[r²SCAN+rVV10//rev-vdW-DF2] elementary step (CH3)3CN* + * → CH3C(CH2)(CH3)N* + H* on Mo(111) (remark: the same calculation in rev-vdW-DF2 missed its lab check): energy barrier for the surface reaction from the adsorbed initial state = 0.65 eV
[optB88-vdW//rev-vdW-DF2] reaction Ru(cymene)(chd)* → Ru(cyclo[CH2CHCHCHCHCH])(cymene)* + H* on Ru(10-15), chd: 1,3-cyclohexadiene, cymene: p-cymene (remark: the same calculation in rev-vdW-DF2 missed its lab check): energy barrier for the surface reaction from the adsorbed initial state = 0.15 eV, apparent activation barrier, referenced to the gas-phase reactant = -5.35 eV